Computed values

With PET-OMat-S (machine-learned potential), we obtain for VRu$_2$IrO$_8$ [No. 6] a V/N of 10.7 A^3/atom.
With PET-OMAD-S (machine-learned potential), we obtain for Mg3ZnSe4 [Cm] a V/N of 25.2 A^3/atom.
With PET-OMat-S (machine-learned potential), we obtain for Cu3AgIn3Sn [Pmm2] a V/N of 19.3 A^3/atom.
Calculations on AlGaAsSb [No. 6] with DFT-PBEsol yield a V/N of 25.8 A^3/atom.